[HSE06+rVV10 on r2SCAN+rVV10 geometries] one Mn atom on free-standing monolayer 1H-MoSe2 with one Mo vacancy, where it lands, in a periodic sheet of 80 atoms: absolute HOMO level on the vacuum scale, atom side = -5.31 eV, lowest unoccupied level relative to vacuum on the atom side = -4.48 eV
[HSE06+rVV10 on r2SCAN+rVV10 geometries] one Al atom on a substrate-free InSe single layer with an isolated Se vacancy in the uppermost Se plane, relaxed adsorption geometry, approach from above, periodic sheet of 63 atoms: absolute HOMO level on the vacuum scale, atom side = -4.98 eV, lowest unoccupied level relative to vacuum on the atom side = -4.32 eV
[HSE06+rVV10 on r2SCAN+rVV10 geometries] 1H-WSe2 monolayer, free-standing, with two side-by-side Se vacancies in the upper Se plane and one Li atom, relaxed adsorption geometry, approach from above, periodic sheet of 79 atoms: absolute HOMO level on the vacuum scale, atom side = -4.79 eV, lowest unoccupied level relative to vacuum on the atom side = -3.85 eV
[r2SCAN+rVV10] one K atom on free-standing monolayer 1H-WS2 with two neighbouring empty S columns, where it lands, in a periodic sheet of 77 atoms: absolute HOMO level on the vacuum scale, atom side = -4.57 eV, lowest unoccupied level relative to vacuum on the atom side = -4.10 eV
[HSE06+rVV10 on r2SCAN+rVV10 geometries] one Hf atom on free-standing monolayer 1T-PtSe2 with one Pt vacancy, where it lands from above, in a periodic sheet of 47 atoms: absolute HOMO level on the vacuum scale, atom side = -6.01 eV, lowest unoccupied level relative to vacuum on the atom side = -4.28 eV
[r2SCAN+rVV10] lone Ir atom on a substrate-free pristine 1H-WS2 single layer, adsorption minimum, periodically repeated 81-atom sheet: absolute HOMO level on the vacuum scale, atom side = -5.26 eV, lowest unoccupied level relative to vacuum on the atom side = -4.90 eV
[HSE06+rVV10 on r2SCAN+rVV10 geometries] free-standing monolayer 1T-PtSe2 with one Pt vacancy, in-plane supercell, number of atoms = 47: highest filled level relative to the vacuum (upper face) = -5.63 eV, lowest empty level relative to the vacuum (upper face) = -4.49 eV
[HSE06+rVV10 on r2SCAN+rVV10 geometries] one Al atom on free-standing monolayer 1H-WSe2 with one Se vacancy in the upper face, where it lands from above, in a periodic sheet of 80 atoms: absolute HOMO level on the vacuum scale, atom side = -5.45 eV, lowest unoccupied level relative to vacuum on the atom side = -4.27 eV
[r2SCAN+rVV10] isolated Sn atom on defective free-standing ML 1H-WS2 (one V_S, upper S sublayer), relaxed adsorption geometry, approach from above, periodic sheet of 80 atoms: absolute HOMO level on the vacuum scale, atom side = -5.44 eV, lowest unoccupied level relative to vacuum on the atom side = -4.82 eV
[HSE06+rVV10 on r2SCAN+rVV10 geometries] single Zn atom on freestanding 1H-MoSe2 monolayer with an Se divacancy formed by removing the top and bottom Se atoms of one column, adsorption minimum, periodically repeated 79-atom sheet: absolute HOMO level on the vacuum scale, atom side = -5.26 eV, lowest unoccupied level relative to vacuum on the atom side = -4.16 eV
[r2SCAN+rVV10] free-standing monolayer 1T-HfS2 with two S vacancies, one in each face and as close as they can be, in-plane supercell, number of atoms = 46 (remark: the spin state depends on the k-mesh): E_HOMO vs. vacuum = -5.05 eV, energy of the lowest unoccupied state referenced to the vacuum level = -4.95 eV
[HSE06+rVV10 on r2SCAN+rVV10 geometries] one Sn atom on a free-standing octahedral (1T) ZrS2 monolayer missing one S atom from the upper face and a nearest S atom from the lower face, adsorption minimum, periodically repeated 46-atom sheet (remark: the spin state depends on the k-mesh): absolute HOMO level on the vacuum scale, atom side = -5.10 eV, lowest unoccupied level relative to vacuum on the atom side = -4.77 eV
[HSE06+rVV10 on r2SCAN+rVV10 geometries] one Mn atom on free-standing monolayer 1H-WSe2 with a vacancy of one W and three of its Se neighbours (cut from the upper face), where it lands from above, in a periodic sheet of 77 atoms: absolute HOMO level on the vacuum scale, atom side = -5.47 eV, lowest unoccupied level relative to vacuum on the atom side = -4.68 eV
[r2SCAN+rVV10] one Ti atom on free-standing pristine monolayer 1H-WSe2, where it lands, in a periodic sheet of 81 atoms: absolute HOMO level on the vacuum scale, atom side = -3.82 eV, lowest unoccupied level relative to vacuum on the atom side = -3.50 eV
[r2SCAN+rVV10] one W atom on free-standing monolayer h-BN with an isolated B vacancy, rim-substituted by 3 O atoms, adsorption minimum, periodically repeated 71-atom sheet: absolute HOMO level on the vacuum scale, atom side = -3.70 eV, lowest unoccupied level relative to vacuum on the atom side = -1.78 eV
[HSE06+rVV10 on r2SCAN+rVV10 geometries] Ta single atom on defective free-standing 1H-MoTe2 monolayer with one missing Mo atom, adsorption minimum, periodically repeated 62-atom sheet: absolute HOMO level on the vacuum scale, atom side = -5.01 eV, lowest unoccupied level relative to vacuum on the atom side = -4.21 eV
[r2SCAN+rVV10] one K atom on free-standing monolayer 1H-MoS2 with Nb in place of one Mo, where it lands, in a periodic sheet of 81 atoms: absolute HOMO level on the vacuum scale, atom side = -5.06 eV, lowest unoccupied level relative to vacuum on the atom side = -3.31 eV
[r2SCAN+rVV10] single Zn atom on freestanding 1H-MoS2 monolayer with an S divacancy formed by removing the top and bottom S atoms of one column, adsorption minimum, periodically repeated 79-atom sheet: absolute HOMO level on the vacuum scale, atom side = -5.33 eV, lowest unoccupied level relative to vacuum on the atom side = -4.60 eV
[HSE06+rVV10 on r2SCAN+rVV10 geometries] single Zn atom on freestanding pristine monolayer PtSe2 in the 1T phase, adsorption minimum, periodically repeated 48-atom sheet: absolute HOMO level on the vacuum scale, atom side = -5.39 eV, lowest unoccupied level relative to vacuum on the atom side = -3.96 eV
[r2SCAN+rVV10] one In atom on a substrate-free 1T-ZrS2 single layer with an isolated S vacancy in the upper atomic plane of S, relaxed adsorption geometry, approach from above, periodic sheet of 47 atoms (remark: the spin state depends on the k-mesh): absolute HOMO level on the vacuum scale, atom side = -5.08 eV, lowest unoccupied level relative to vacuum on the atom side = -4.99 eV
[r2SCAN+rVV10] one Pb atom on a perfect hexagonal SiO2 bilayer sheet without a substrate, adsorption minimum, periodically repeated 84-atom sheet: absolute HOMO level on the vacuum scale, atom side = -3.97 eV, lowest unoccupied level relative to vacuum on the atom side = -2.99 eV
[HSE06+rVV10 on r2SCAN+rVV10 geometries] one Sc atom on a free-standing 1H-WS2 monolayer with an S tetravacancy, two adjacent sites vacant in both the top and bottom faces, adsorption minimum, periodically repeated 77-atom sheet: absolute HOMO level on the vacuum scale, atom side = -5.07 eV, lowest unoccupied level relative to vacuum on the atom side = -4.29 eV
[r2SCAN+rVV10] lone In atom on a substrate-free pristine 1H-WSe2 single layer, adsorption minimum, periodically repeated 81-atom sheet (remark: the spin state depends on the k-mesh): absolute HOMO level on the vacuum scale, atom side = -3.38 eV, lowest unoccupied level relative to vacuum on the atom side = -3.29 eV
[HSE06+rVV10 on r2SCAN+rVV10 geometries] K single atom on defective free-standing 1H-WSe2 monolayer with one missing W atom, relaxed adsorption geometry, approach from above, periodic sheet of 80 atoms: absolute HOMO level on the vacuum scale, atom side = -4.39 eV, lowest unoccupied level relative to vacuum on the atom side = -3.69 eV